{"formula": "TaIrCo", "sg": "P63/mmc", "xc": "HISS", "DOS within ~0.4 eV of EF [states/eV per atom]": 0.455, "GH [GPa]": 166.3, "Hill Young's modulus EH [GPa]": 427.8, "elastic stiffness c11 [GPa]": 590.8, "elastic stiffness c12 [GPa]": 266.3, "elastic stiffness c13 [GPa]": 169.7}
{"formula": "TiMoS2Se2", "sg": "Pm", "case": "neutral Ti-on-Mo antisite (next to 5 S and 1 Se), 24-atom cell", "xc": "HISS", "DOS within ~0.4 eV of EF [states/eV per atom]": 0.129}